DFT results

With DFT (PBEsol), we obtain for Pb3Se2Te (space group Imm2, orthorhombic) (fixed Hg3Se2Te cell) a lowest zone-center optical phonon frequency (negative if imaginary) of 23.26 cm^-1.
Calculations on Sc2InN3 (space group I4/mmm) with r2SCAN meta-GGA yield a calculated energy gap of 0.95 eV.